{"compound": "orthorhombic Al6Re", "space_group": "Cmcm", "system": "stoichiometric crystal", "method": "RPBE + transition-state theory with r²SCAN vibrations", "remark": "the same calculation in r2SCAN missed its lab check on diffusion in compounds; a lower path may exist", "activation energy for net-transport (not tracer) diffusion of Re along the a axis at 300 °C [eV]": 3.83, "log₁₀(Da / cm² s⁻¹) for net Re transport at 100 °C (non-tracer)": -50.6, "log₁₀(Da / cm² s⁻¹) for net Re transport at 300 °C (non-tracer)": -32.5, "log₁₀(Da / cm² s⁻¹) for net Re transport at 400 °C (non-tracer)": -27.5}